First-principles data

When h-boron nitride [P6₃/mmc] (+3% uniaxial strain along [0001], other dimensions held) is calculated with rev-vdW-DF2, the electron effective mass is 0.57 electron masses.

We ran PBE on SrPbSn₂O₆ [Pmn2₁] and found that its electron effective mass is 0.71 electron masses.

We ran PBEsol on LaYH₆O₆ [P6̄] (-2.4% biaxial strain in the (0001) plane) and found that its electron effective mass is 0.54 electron masses.

When MgZn₃O₄ [Pmm2] (-1.6% uniaxial strain along [100]) is calculated with PBEsol, the electron effective mass is 0.21 electron masses.

We ran PBEsol on ScInN2 [R-3m] and found that its electron effective mass is 0.69 electron masses.

We ran mBJ on MgLaYO₄ [I4mm] (on the lattice of MgLaScO4) and found that its electron effective mass is 0.92 electron masses.

When In2Ga2AlP5 [C2] (C2 order) is calculated with r²SCAN (remark: doubtful), the electron effective mass is 0.21 electron masses.

We ran r²SCAN on Mg₂ZnO₃ [P3̄m1] (+2.4% biaxial strain in the (0001) plane, other dimensions held) and found that its electron effective mass is 0.32 electron masses.